With DFT-LDA, we obtain for the cotunnite lead chloride (001) surface (space group Pnma) (film 10.0 angstroms in thickness) (remark: doubtful: it includes the strain energy of another functional's geometry) a surface energy of 0.43 J/m².

With r2SCAN+SOC, we obtain for a neutral platinum-on-magnesium antisite defect (PtMg) (next to 7 Pt and 1 Rh) in Mg₃RhPt₂ (space group P3̄m1) (periodic cell with 48 atoms) a density of states within about 0.4 eV of the Fermi level of 0.283 states/eV per atom.

Calculations on the Nb₂TiVO₈ (010) surface (space group Imm2) (film 10.0 angstroms in thickness) with r²SCAN (remark: doubtful: a label or description may not fit the structure that was computed) yield a density of states within about 0.2 eV of the Fermi level of 0.165 states/eV per atom, a spin polarisation near the Fermi level of 82.76 % and a largest spin moment on one atom of 1.899 μB.

With HSE, we obtain for a tin-for-indium substitution (SnIn) in LuInO₃ (space group Pnma) (on 1 of 8 sublattice sites) a calculated widest gap near the Fermi level of 3.712 eV and a calculated gap between filled and empty levels of 0.000 eV.

Calculations on an aluminum-for-tin substitution (AlSn) (site 4 of 7) in MgSn₇O₈ (space group I4mm) (on 1 of 14 sublattice sites) with PET-OMAD-S+D3(BJ) (machine-learned potential) yield a substitution energy of -1.10 eV.

Calculations on Ca₄In₂Ga₂P₃N (space group I4mm) with r²SCAN yield a density of 3.825 g/cm³, a mean distance to the nearest neighbour of 2.411 Å, a lattice constant a of 5.665 Å, a lattice constant c of 17.21 Å, a mean distance from N to its nearest neighbour of 1.834 Å and a mean distance from P to its nearest neighbour of 2.385 Å.

With GGA-PBEsol, we obtain for the ErMn₂Ge₂ (100) surface (space group I4/mmm) (film 3.9 angstroms in thickness) a mean distance to the nearest neighbour of 2.496 Å, a distance between the film's outermost nuclei of 2.614 Å and a shortest distance between two atoms of 2.385 Å.

Calculations on a (112̄0)-oriented slab of Zr₃C (roughly 8 Å in thickness, outermost Zr sites occupied by Hf) with HSE yield a calculated band gap of 0.00 eV.

With SCAN, we obtain for PbAl2O4 (space group Ama2) (remark: doubtful: it includes the strain energy of another functional's geometry) an energy of formation of -2.80 eV per atom.

Calculations on Ti₄Pd₃Pt (space group Fmm2) with EAM (force field) yield a transverse speed of sound in a polycrystal of 1.982 km/s and an elastic Debye temperature of 261.9 K.

Calculations on the TaAu (101) surface (space group P4/mmm) (film 11.8 angstroms in thickness) with HSE yield a calculated band gap of 0.00 eV.

With HSE, we obtain for a phosphorus-for-polonium substitution (PPo) in Ba₂CdPoO₆ (space group Fm3̄m) (on 1 of 4 sublattice sites) a calculated widest gap near the Fermi level of 1.533 eV, a calculated gap between filled and empty levels of 0.422 eV, a net spin moment of the cell of 1 μB and a largest spin moment on one atom of 0.157 μB.

Calculations on Cs₂NbSeCl₅ (space group I4mm) with HSE yield an energy of formation of -1.69 eV per atom.

With GGA-PBEsol, we obtain for the SrCoGe₂ (112̄0) surface (space group R3̄m) (film 8.0 angstroms in thickness) a density of states within about 0.2 eV of the Fermi level of 0.859 states/eV per atom.

With SevenNet-0 (machine-learned potential), we obtain for Rh substituting for Mg in MgO (space group Fm-3m) (1 in 27) (remark: doubtful) a substitution energy of 5.13 eV.

With SG4, we obtain for InAlAsSb (space group Pmn21) a calculated band gap of 0.33 eV.